AlLaCaO$_4$ (#107)
functional: GGA-PBE
lattice constant a: 3.736 Å
lattice constant c: 12.37 Å
density: 5.193 g/cm³
mean distance to the nearest neighbour: 2.067 Å
shortest distance from O to its first shell of neighbours: 1.873 Å
longest distance from O to its first shell of neighbours: 2.344 Å

K2Zn3Te4 (P-43m), at 1 GPa
functional: GGA-PBEsol
lattice constant a: 6.739 Å
density: 4.257 g/cm³
mean distance to the nearest neighbour: 2.882 Å
mean distance from the Zn site to its 4 nearest neighbours: 2.897 Å

iron difluoride (#136)
functional: GGA-PBEsol
remark: not the ground state; doubtful
lattice constant a: 4.997 Å
lab value: a = 4.7, c = 3.31 Å (rutile)

RuTiO$_3$ (#161)
functional: r²SCAN
lattice constant a: 4.880 Å
lattice constant c: 14.94 Å
density: 6.367 g/cm³
mean distance to the nearest neighbour: 1.962 Å
shortest distance from O to its first shell of neighbours: 1.939 Å
longest distance from O to its first shell of neighbours: 2.109 Å